Formula, Symmetry, Theory, Density of states within about 0.4 eV of the Fermi level [states/eV per atom]
Pt11Al5, P2/m, vdW-DF2, 0.364